Computed values

Within r²SCAN+rVV10, polar orthorhombic (Pca21) ZrO2 with In on 12.5% of the cation sites and Nb on 12.5% of the cation sites (stress-free, one quasi-random Zr24In4Nb4O64 cell) (remark: not checked against measurements) is found to have a VRH bulk modulus of 184 GPa and a modulus of rigidity (Hill average) of 100 GPa. Within DFT (r2SCAN), hexagonal Al3Ir (P63/mmc, No. 194) (remark: not checked against measurements; the lattice has imaginary phonons at 295 K in one or more functionals) is found to have a spin-summed Fermi surface area of 11.1 Å⁻², an average Fermi velocity of 6.62 ×10⁵ m/s and a density of states at the Fermi level of 0.226 states/(eV atom).